DFT results

compound	case	functional	remark	apparent activation barrier, referenced to the gas-phase reactant [eV]
the reaction Si3H8* → SiH3SiH2* + SiH3* on Si-terminated NbSi2(10-12) precovered with 16.9 Nb per nm²	1.53 nm² cell	r²SCAN+rVV10//rev-vdW-DF2	the same calculation in rev-vdW-DF2 missed its lab check on clean surfaces' barriers; the surface itself rearranges; the layer rearranges into a lower form than its reference; the layer is metastable; only an estimate, as no saddle converged; a reactant or product has no intact minimum	-2.77